DFT results

Q: What does HSE06 give for MgIn₂SiN₄ (I-42m)?
A: The electron band mass is 0.23 m_0.

Task: estimate the r2SCAN+D3(BJ) result for C₄H₁₀N₂O₄ (P2₁2₁2₁) (pressure: 4 GPa).
Answer: lowest Γ-point phonon frequency excluding acoustic modes (imaginary reported as negative) 52.49 cm-1

Task: estimate the HSE06 result for SrMgSi (Pnma) (-2% strain applied along the [100] axis).
Answer: largest Mg–ligand distance in the first coordination shell 2.983 Å and mean transverse normal strain 0.386 %

Q: What does r2SCAN give for InAl₄P₄N (Imm2)?
A: The ρ is 3.132 g cm⁻³, the nearest-neighbor distance averaged over all atoms is 2.272 Å, the unit-cell parameter a is 3.749 Å, the lattice parameter b is 3.842 Å, the lattice parameter c is 26.55 Å and the avg. NN distance at the N site (4 neighbors) is 2.142 Å.

Task: estimate the MACE-MPA-0 (machine-learned potential) result for PdPtGe (P6₃mc) (+1.2% isotropic strain within the (0001) plane).
Answer: volume 16.3 Å³/atom

Q: What does PBEsol give for V₁₁Mo (Immm)?
A: The volume is 13.1 Å³/atom.

Task: estimate the HSE12s result for Ta₃Zr₂CN₄ (P3m1).
Answer: calculated VBM–CBM gap 0.00 eV

Task: estimate the SevenNet-l3i5+D3(BJ) (machine-learned potential) result for C₂₄H₁₅F₆O₈BiS₈ (P-1) (remark: without LO-TO splitting).
Answer: highest optical phonon frequency at Γ 3170 cm-1